Calculated properties

Compound, Symmetry, Method, Formation energy per atom [eV atom⁻¹]
LaAs₃O₉, No. 20, DFT-r2SCAN, -1.8
RaHfN₂, No. 166, r2SCAN+rVV10, -1.3
La4Cu2Te3, Cmc21, DFT-r2SCAN, -1.3
La₆Sc₄Al₅SiO₂₃N, No. 5, DFT-HSE06, -3.4
Rb₃Tl₄I₇, No. 146, DFT-r2SCAN, -1.2
Ba₂Sc₂O₅, No. 55, DFT-r2SCAN, -3.4
stillwellite-type SrBPO₅, -, DFT-r2SCAN, -2.9
Sc₁₇SnSe₁₈S₁₈, No. 1, DFT-r2SCAN, -1.6
Ga4Al12As15Te, I-43m, DFT-r2SCAN, -0.5
RbCuTiO₃, No. 63, r2SCAN+rVV10, -2.3
CsTi₃GaSb₄, No. 191, r2SCAN+rVV10, -0.4
Ru₂Se₃S, No. 4, r2SCAN+rVV10, -0.6
CdIn₂SiP₄, No. 31, DFT-HSE06, -0.3
LaNi₄Rh, No. 65, DFT-r2SCAN, -0.3
TmHfN₂, No. 141, DFT-r2SCAN, -2.0
K₃V(O₂)₄, No. 121, DFT-r2SCAN, -1.4
Th₂FeIr₅B₂, No. 127, DFT-r2SCAN, -0.6
CdAl₁₆Sn₇O₃₂, No. 6, r2SCANh, -2.7
Ni₅As₃, No. 15, DFT-r2SCAN, -0.2
Ni₂₇Os₂O₃₀, No. 2, r2SCAN+U, -1.1
HfZrO₄, No. 2, DFT-r2SCAN, -3.7
KLiBa7Al12O24Te, R3m, DFT-r2SCAN, -3.1
Sr23InW7ReN32, Cm, r2SCANh, -1.1
Zr5Ta4C5N4, I4/mmm, DFT-r2SCAN, -1.2